Computed values

Within r2SCAN+rVV10 with HSE06 band edges, N on O's site in alpha-SnO (P4/nmm) (in the growth that favours it most, with chemical potentials relative to the elements of -1.03 eV for N and -2.93 eV for O) (remark: an unsure finite-size correction; not checked against measurements) is found to have a formation energy with Fermi level at valence band top (charge -1) of 1.51 eV and a formation energy with Fermi level in mid gap of 1.38 eV.